When Pd interstitial at the 30° Shockley partial dislocation in Si (Fd-3m, No. 227) (Burgers vector 1/6⟨112⟩, line along ⟨110⟩, glide plane (111), core structure: glide set, with its core atoms paired along the line, one defect per 15.4 Å of line) is calculated with dielectric-dependent r²SCAN hybrid on r²SCAN geometries (remark: the same calculation in r2SCAN missed its lab check), the E<sub>b</sub> to the dislocation (q = 0, E<sub>b</sub> > 0 attractive) is 0.81 eV.

We ran HSE06 on r²SCAN geometries on interstitial O at the C core of the basal 90° Shockley partial in SiC (P63mc) (4H polytype, Burgers vector 1/3⟨1-100⟩, line along ⟨11-20⟩, glide plane (0001), core structure: glide set, with the double-period reconstruction, one defect per 12.3 Å of line) (remark: the same calculation in r2SCAN missed its lab check in Si; the core shifts or is rebuilt, so it depends on the defects' spacing) and found that its binding energy to the dislocation (positive = attractive) at a Fermi level 0.49 eV above the VBM is 5.90 eV and its binding energy to the dislocation (positive = attractive) at a Fermi level 2.91 eV above the VBM is 2.89 eV.